DFT results

formula & space group & system & functional & remark & result \\
\hline
bare Ir(111) surface & - & C atom (bonded to 3 H and C; one of 2 alike) of intact adsorbed iPrOH, surface coverage 0.98 nm⁻² & r2SCAN ΔSCF on r2SCAN+rVV10 geometries & not checked against measurements & core-level C 1s binding-energy shift (relative to C bonded to 3 H and C in gaseous iPrOH, a mean over 2 such atoms, after adding the adsorbate-free surface's work function) -0.72 eV; initial-state part of the C 1s shift (relative to C bonded to 3 H and C in gaseous iPrOH, a mean over 2 such atoms, after adding the adsorbate-free surface's work function) 1.31 eV; final-state (screening) part of the C 1s shift (relative to C bonded to 3 H and C in gaseous iPrOH, a mean over 2 such atoms, after adding the adsorbate-free surface's work function) -2.03 eV \\
hydroxylated monoclinic ZrO2(-111), with 4.5 bridging OH per nm² & - & C atom (bonded to 3 H and C) of intact adsorbed Si(nPr)Cl3, coverage 0.75 per nm² & r2SCAN ΔSCF on r2SCAN+rVV10 geometries & not checked against measurements; partly dissociated, with a bond stretched by over 18%; at best metastable, as a reacted form is lower; a bond of the surface opens & core-level C 1s binding-energy shift (relative to C bonded to 3 H and C in gaseous Si(nPr)Cl3) -1.50 eV; initial-state part of the C 1s shift (relative to C bonded to 3 H and C in gaseous Si(nPr)Cl3) -0.73 eV; final-state (screening) part of the C 1s shift (relative to C bonded to 3 H and C in gaseous Si(nPr)Cl3) -0.77 eV \\
F-terminated Si(100)-(2×1) (one F per dimer atom) & - & C atom (bonded to 3 H and C; one of 2 alike) of intact adsorbed AlMe2(OiPr), surface coverage 0.85 nm⁻² & PBEsol ΔSCF on r2SCAN+rVV10 geometries & not checked against measurements; at best metastable, as a reacted form is lower & C 1s binding energy shift relative to C bonded to 3 H and C in gas-phase AlMe2(OiPr) 0.44 eV \\
m-hafnium oxide & - & Ti$_\text{Hf}$-C$_\text{O}$ complex, charge +2, on the O site with 3 Hf at 2.04 to 2.14 Å, atom: C with 2 O at 1.48 to 1.50 Å, 1 Ti at 1.98 Å and 2 Hf at 2.40 to 2.76 Å, part of the defect & HSE06 ΔSCF on r2SCAN geometries & such values missed their lab check & C 1s core-level shift with respect to the carbon interstitial in the +4 charge state -6.14 eV \\
α-cristobalite SiO$_{2}$(101) surface with 2.4 OSi(CH3)3 and 2.4 OH groups per nm² & - & C atom (in C5H5F3O2; bonded to O and 2 C, and to C of the surface) of reacted trifluoroacetylacetone (enol) (turned into C6H8F3O2 (with CH3 from the slab, on Si)), surface coverage 0.61 nm⁻² & HSE06 ΔSCF on r2SCAN+rVV10 geometries & not checked against measurements; one of several forms of this termination; other products may be lower & core-level C 1s binding-energy shift (relative to C bonded to O and 2 C in gaseous Htfac, 1.24, 1.41 and 1.54 Å from its heavy neighbours) -1.69 eV \\
clean β-Ga$_{2}$O$_{3}$(010) slab & - & C atom (bonded to 3 H and N; 2.3 Å above the adsorbate-free surface's top heavy atom) of intact adsorbed HfCp(NMe2)3, surface coverage 0.73 nm⁻² & PBEsol ΔSCF on r2SCAN+rVV10 geometries & not checked against measurements; the surface is metastable, as it has a lower form; partly dissociated, with a bond stretched by over 18%; a bond of the surface opens & C 1s core-level shift relative to C bonded to 3 H and one N in gas-phase CpHf(NMe2)3 -0.27 eV \\
pristine NiSi(010) in the Pnma setting with b as the smallest lattice parameter & - & C atom (bonded to H and 2 C, and to Ni of the surface; one of 2 alike) of intact adsorbed pyridine, surface coverage 0.89 nm⁻² & r2SCAN ΔSCF on r2SCAN+rVV10 geometries & not checked against measurements; the thin slab distorts; the surface is metastable, as it has a lower form & core-level C 1s binding-energy shift (relative to C bonded to H and 2 C in gaseous pyridine, a mean over 2 such atoms, after adding the adsorbate-free surface's work function) -1.61 eV; initial-state part of the C 1s shift (relative to C bonded to H and 2 C in gaseous pyridine, a mean over 2 such atoms, after adding the adsorbate-free surface's work function) 1.24 eV; final-state (screening) part of the C 1s shift (relative to C bonded to H and 2 C in gaseous pyridine, a mean over 2 such atoms, after adding the adsorbate-free surface's work function) -2.85 eV \\
β-Si3N4 & P63/m & C on Si's site next to Ti on Si's site, charge 0, atom: C with 4 N at 1.47 to 1.55 Å, part of the defect & PBEsol ΔSCF on r2SCAN geometries & such values missed their lab check & C 1s XPS chemical shift vs. C on the Si site (q = 0) -0.15 eV \\
hydroxylated anatase TiO$_{2}$(001) surface (4.7 terminal OH/nm²) & - & C atom (in C4H9O; bonded to 3 H and C; one of 3 alike) of the adsorbed product of the step OH* + tBuOH → OtBu* + H2O, surface coverage 0.78 nm⁻² & PBEsol ΔSCF on r2SCAN+rVV10 geometries & not checked against measurements; the real surface's full reconstruction is left out; the product may have lower forms & core-level C 1s binding-energy shift (relative to C bonded to 3 H and C in gaseous tBuOH) -0.67 eV \\
gaseous diethyl sulfide (Et2S) & - & C atom (bonded to 3 H and C; one of 2 alike), isolated molecular species & all-electron r2SCAN ΔSCF on r2SCAN+rVV10 geometries & - & C 1s binding energy shift relative to C bonded to 4 H in gas-phase CH$_{4}$ -0.16 eV \\
bare cubic TaN(100), distorted & - & C atom (bonded to 3 H and C; one of 2 alike) of intact adsorbed Ru(EtCp)2, coverage 0.65 per nm² & r2SCAN ΔSCF on r2SCAN+rVV10 geometries & not checked against measurements; the thin slab distorts; the surface is metastable, as it has a lower form; a lower magnetic state wasn't used; partly dissociated, with a bond stretched by over 18%; the slab is probably too thin, so it may be 0.4 eV off; a bond of the surface opens; the hole is probably overscreened in this small cell; a charge-transfer final state, so the main line may lie higher & core-level C 1s binding-energy shift (relative to C bonded to 3 H and C in gaseous Ru(EtCp)2, after adding the adsorbate-free surface's work function) -1.03 eV; final-state (screening) part of the C 1s shift (relative to C bonded to 3 H and C in gaseous Ru(EtCp)2, after adding the adsorbate-free surface's work function) -1.34 eV \\
hydroxyl-covered (0001) face of alpha-Al$_{2}$O$_{3}$ bearing 15.3 bridged OH groups per square nanometre & - & C atom (in C13H17HfO; bonded to H, 2 C and Hf; C-C 1.45 to 1.46 Å, C-Hf 2.49 Å) of the adsorbed product of the step O-H* + Hf(MeCp)2Me(OMe) → O-Hf(MeCp)2(OMe)* + CH4, surface coverage 0.73 nm⁻² & PBEsol ΔSCF on r2SCAN+rVV10 geometries & not checked against measurements; the product may have lower forms & core-level C 1s binding-energy shift (relative to C bonded to H, 2 C and Hf in gaseous Hf(MeCp)2Me(OMe), a mean over 4 such atoms) -2.76 eV \\
bare CoSi2(111), ending in a Si-Co-Si trilayer & - & C atom (bonded to 3 H and N; one of 6 alike) of intact adsorbed SiH(NMe2)3, coverage 0.91 per nm² & PBEsol ΔSCF on r2SCAN+rVV10 geometries & not checked against measurements; at best metastable, as a reacted form is lower; the hole is probably overscreened in this small cell & C 1s CLS (ref.: C bonded to 3 H and N in SiH(NMe2)3 gas, WF of adsorbate-free surface added) 0.14 eV \\
amorphous Ta$_{2}$O$_{5}$ with 4.7 OH groups/nm² & - & C atom (bonded to H and 2 C; one of 5 alike) of intact adsorbed aniline, surface coverage 0.79 nm⁻² & r2SCAN ΔSCF on r2SCAN+rVV10 geometries & not checked against measurements; one small patch, and a learned potential made the glass; the surface is metastable, as it has a lower form & C 1s BE shift vs. C bound to H and 2 C in aniline vapor, averaged over 5 such atoms -0.43 eV; initial-state part of the C 1s shift (relative to C bonded to H and 2 C in gaseous aniline, a mean over 5 such atoms) 0.64 eV; final-state (screening) part of the C 1s shift (relative to C bonded to H and 2 C in gaseous aniline, a mean over 5 such atoms) -1.07 eV \\
bare Ta(110) surface & - & C atom (in C2H6Ga; bonded to 3 H and Ga, and to Ta of the surface) of the adsorbed product of the step GaMe3 → GaMe2* + Me*, surface coverage 0.81 nm⁻² & r2SCAN ΔSCF on r2SCAN+rVV10 geometries & not checked against measurements; the product may have lower forms & work-function-corrected C 1s BE shift (adsorbate-free surface Φ added) relative to C coordinated to 3 H and one Ga in trimethylgallium (TMG) vapor -1.06 eV; initial-state part of the C 1s shift (relative to C bonded to 3 H and Ga in gaseous GaMe3, after adding the adsorbate-free surface's work function) 1.91 eV; final-state (screening) part of the C 1s shift (relative to C bonded to 3 H and Ga in gaseous GaMe3, after adding the adsorbate-free surface's work function) -2.97 eV \\
4H-silicon carbide & - & Sc$_\text{Si}$-C$_\text{Si}$ complex, 4H polytype, charge -1, on the Si site with 4 C at 1.88 to 1.89 Å, atom: C with 4 C at 1.60 to 1.71 Å, part of the defect & PBEsol ΔSCF on r2SCAN geometries & such values missed their lab check & C 1s binding energy minus its site-averaged value in the defect-free lattice 2.80 eV \\
bare Pt(111) surface & - & C atom (bonded to O and 2 C, and to Pt of the surface; C-O 1.36 Å, C-C 1.49 to 1.53 Å, C-surface Pt 2.11 Å) of intact adsorbed hexafluoroacetylacetone (enol), surface coverage 0.94 nm⁻² & r2SCAN ΔSCF on r2SCAN+rVV10 geometries & not checked against measurements & core-level C 1s binding-energy shift (relative to C bonded to O and 2 C in gaseous Hhfac, 1.23, 1.43 and 1.54 Å from its heavy neighbours, after adding the adsorbate-free surface's work function) -3.15 eV; initial-state part of the C 1s shift (relative to C bonded to O and 2 C in gaseous Hhfac, 1.23, 1.43 and 1.54 Å from its heavy neighbours, after adding the adsorbate-free surface's work function) 0.00 eV; final-state (screening) part of the C 1s shift (relative to C bonded to O and 2 C in gaseous Hhfac, 1.23, 1.43 and 1.54 Å from its heavy neighbours, after adding the adsorbate-free surface's work function) -3.15 eV \\
Si$_{0.5}$Ge$_{0.5}$(100)-p(2×2) (clean, asymmetric-dimer model) & - & C atom (in CH3; bonded to 3 H, and to Si of the surface) of reacted AlMe2Cl (split into CH3AlCl (on Ge and Si) and CH3 (on Si)), surface coverage 0.82 nm⁻² & HSE06 ΔSCF on r2SCAN+rVV10 geometries & not checked against measurements; one random arrangement of the alloy; other products may be lower & C 1s BE shift from the vapor-phase Me2AlCl value for C with bonds to 3 H and Al -1.12 eV \\
SiO2 on 4H-SiC(11-20) & - & C atom (bonded to 1 C at 1.53 Å and 3 Si at 1.94 to 1.99 Å; 1.7 Å from the defect's centre; 5.4 Å into the 4H-SiC from the interface) at a Si vacancy (charge +2; 5.3 Å into the 4H-SiC from the interface) in a stack & PBEsol ΔSCF on HSE06 geometries & atoms' shifts narrowly missed their lab check; one small model of the interface; atoms move off their sites & C 1s binding energy shift with respect to the same atom without the defect 1.58 eV; initial-state C 1s binding energy shift relative to the same atom in the defect-free structure 1.80 eV; core-hole screening contribution to the C 1s shift with respect to the same atom in the absence of the defect -0.22 eV \\
bare Rh(111) surface & - & C atom (in CH3N; bonded to 3 H and N) of the adsorbed product of the step NMe2* → NMe* + CH3* (earlier: NMe2 is adsorbed alone), surface coverage 1.01 nm⁻² & r2SCAN ΔSCF on r2SCAN+rVV10 geometries & not checked against measurements; the product may have lower forms & core-level C 1s binding-energy shift (relative to C bonded to 3 H and N in gaseous HNMe2, after adding the adsorbate-free surface's work function) -1.05 eV; initial-state part of the C 1s shift (relative to C bonded to 3 H and N in gaseous HNMe2, after adding the adsorbate-free surface's work function) 1.60 eV; final-state (screening) part of the C 1s shift (relative to C bonded to 3 H and N in gaseous HNMe2, after adding the adsorbate-free surface's work function) -2.65 eV \\
bare GaN(10-10) & - & C atom (bonded to H, 2 C and Pt) of intact adsorbed Pt(MeCp)Me3, coverage 1.01 per nm² & PBEsol ΔSCF on r2SCAN+rVV10 geometries & not checked against measurements; partly dissociated, with a bond stretched by over 18%; at best metastable, as a reacted form is lower & core-level C 1s binding-energy shift (relative to C bonded to H, 2 C and Pt in gaseous Pt(MeCp)Me3, 1.43, 1.43 and 2.33 Å from its heavy neighbours) -0.87 eV \\
bare Mo(110) & - & C atom (bonded to 3 H and Zn, and to Mo of the surface) of intact adsorbed ZnMe2, coverage 0.89 per nm² & r2SCAN ΔSCF on r2SCAN+rVV10 geometries & not checked against measurements; at best metastable, as a reacted form is lower & ΔBE(C 1s) + Φ(adsorbate-free surface), relative to C coordinated to 3 H and one Zn in gaseous ZnMe2 -1.67 eV; initial-state part of the C 1s shift (relative to C bonded to 3 H and Zn in gaseous ZnMe2, after adding the adsorbate-free surface's work function) 1.21 eV; final-state (screening) part of the C 1s shift (relative to C bonded to 3 H and Zn in gaseous ZnMe2, after adding the adsorbate-free surface's work function) -2.88 eV \\
indium phosphide & - & C$_\text{P}$-C$_\text{P}$ complex, charge +2, atom: C with 1 C at 1.26 Å and 1 In at 2.32 Å, part of the defect & PBEsol ΔSCF on r2SCAN geometries & such values missed their lab check; one k-point can split like atoms by about 0.3 eV & C 1s XPS chemical shift vs. C on the P site (q = -1) 1.94 eV \\
bare W(110) surface & - & C atom (in CH3; bonded to 3 H, and to 3 W of the surface) of the adsorbed product of the step NMe2* → NMe* + CH3* (earlier: NMe2 is adsorbed alone), surface coverage 0.88 nm⁻² & r2SCAN ΔSCF on r2SCAN+rVV10 geometries & not checked against measurements; the product may have lower forms & core-level C 1s binding-energy shift (relative to C bonded to 3 H and N in gaseous HNMe2, after adding the adsorbate-free surface's work function) -2.01 eV; initial-state part of the C 1s shift (relative to C bonded to 3 H and N in gaseous HNMe2, after adding the adsorbate-free surface's work function) 1.70 eV; final-state (screening) part of the C 1s shift (relative to C bonded to 3 H and N in gaseous HNMe2, after adding the adsorbate-free surface's work function) -3.71 eV \\